{"formula": "α-cristobalite SiO2(101) with 4.9 single silanols per nm²", "case": "band of the Hf-O stretch of OH bonded to Hf (one mode per cell) at the reacting site after the step Hf-O-H* + Hf(NMe2)4 → Hf-O-Hf(NMe2)3* + HNMe2 (earlier: HfCl4 binds at O-H and loses Cl as HCl, then H2O replaces the grafted group's Cl with OH, releasing HCl (three times)), 1.6 nm² cell", "xc": "rev-vdW-DF2", "remark": "such values missed their lab check in r2SCAN+rVV10; the product may have lower forms; less sure, as it couples to atoms that were held", "harmonic wavenumber [cm-1]": 608}